First-principles data

We ran r2SCAN+rVV10 on the (0001) rhombohedral YAgS2 surface (R3m) and found that its surface energy per unit area is 0.67 J/m2.
We ran r2SCAN meta-GGA on the (10-1) surface plane of triclinic HgTeO3 (mercuric tellurite) (P-1) and found that its surface energy per unit area is 0.23 J/m2.
When the (110) cubic HfIr2Zn surface (Fm-3m) is calculated with r2SCAN meta-GGA, the surface energy per unit area is 2.30 J/m2.
We ran r2SCAN+rVV10 on the (001) orthorhombic Ca2LaZn surface (Cmcm) and found that its surface energy per unit area is 0.70 J/m2.